Calculations on orthorhombic CaHfN₄Zr₂ (No. 74) with r2SCAN meta-GGA yield a bare Drude plasma energy of 5.63 eV, a smallest principal value of unscreened ħω_p of 5.44 eV, an energy of the lowest-lying plasmon of 2.35 eV, a photon-energy span of the clear window above the plasmon of 0.39 eV, a quasi-static Q_LSPR (−ε1/ε2) at 633 nm of 2.0 and a percentage of solar radiation absorbed by an opaque slab of 36 %.

Calculations on tetragonal Bi₂MgZr (No. 123) with r²SCAN+rVV10 yield a bare Drude plasma energy of 5.30 eV, a smallest principal value of unscreened ħω_p of 4.96 eV, an energy of the lowest-lying plasmon of 15.56 eV, a percentage of solar radiation absorbed by an opaque slab of 39 %, a visible light transmittance of a 10 nm film of 22 % and a width of the energy range where the principal components of Re ε differ in sign of 0.00 eV.

With r2SCAN meta-GGA, we obtain for tetragonal AgGa₇La₂ (No. 115) a bare Drude plasma energy of 2.79 eV, a smallest principal value of unscreened ħω_p of 1.61 eV, an energy of the lowest-lying plasmon of 13.32 eV, a quasi-static Q_LSPR (−ε1/ε2) at 633 nm of 0.07, a percentage of solar radiation absorbed by an opaque slab of 36 % and a visible light transmittance of a 10 nm film of 16 %.

Calculations on La6Mg2CoRu (Fm-3m) with r2SCAN meta-GGA yield a bare Drude plasma energy of 3.66 eV, an energy of the lowest-lying plasmon of 10.12 eV, a quasi-static Q_LSPR (−ε1/ε2) at 633 nm of 0.40, a percentage of solar radiation absorbed by an opaque slab of 38 %, a visible light transmittance of a 10 nm film of 34 % and a ⟨ε2^inter⟩ (800–2500 nm) of 38.

With r2SCAN meta-GGA, we obtain for tetragonal AuRuY₂ (No. 123) a bare Drude plasma energy of 5.28 eV, a smallest principal value of unscreened ħω_p of 4.69 eV, an energy of the lowest-lying plasmon of 11.74 eV, a quasi-static Q_LSPR (−ε1/ε2) at 633 nm of 0.10, a percentage of solar radiation absorbed by an opaque slab of 41 % and a visible light transmittance of a 10 nm film of 30 %.

With r2SCAN meta-GGA, we obtain for hexagonal Ir₃Y₂Zr (No. 194) a bare Drude plasma energy of 2.91 eV, a smallest principal value of unscreened ħω_p of 2.35 eV, an energy of the lowest-lying plasmon of 14.58 eV, a quasi-static Q_LSPR (−ε1/ε2) at 633 nm of 0.00, a percentage of solar radiation absorbed by an opaque slab of 43 % and a visible light transmittance of a 10 nm film of 21 %.

Calculations on orthorhombic Cd₂Sr (No. 74) with r2SCAN meta-GGA yield a bare Drude plasma energy of 3.81 eV, a smallest principal value of unscreened ħω_p of 3.44 eV, an energy of the lowest-lying plasmon of 8.20 eV, a quasi-static Q_LSPR (−ε1/ε2) at 633 nm of 0.76, a percentage of solar radiation absorbed by an opaque slab of 34 % and a visible light transmittance of a 10 nm film of 32 %.

With r2SCAN meta-GGA, we obtain for rhombohedral IrMg₂Zn₃ (No. 166) a bare Drude plasma energy of 4.48 eV, a smallest principal value of unscreened ħω_p of 4.37 eV, an energy of the lowest-lying plasmon of 14.85 eV, a percentage of solar radiation absorbed by an opaque slab of 44 %, a visible light transmittance of a 10 nm film of 24 % and a width of the energy range where the principal components of Re ε differ in sign of 0.00 eV.